First-principles data

r²SCAN+rVV10 predicts that Lu in place of Ga at the 180° domain wall on (10-10) in wurtzite GaN (the zigzag inversion boundary IDB*, charge 0, one defect per 99 Å² of wall) has a minimum bond length at Lu in the minimum-energy configuration at the domain wall of 2.12 Å, a net Bader charge of Lu at its preferred position at the wall of 1.96 e, a distance from Lu to its nearest bonded neighbor in the preferred domain of 2.12 Å and a Bader charge of Lu in its preferred domain of 1.95 e.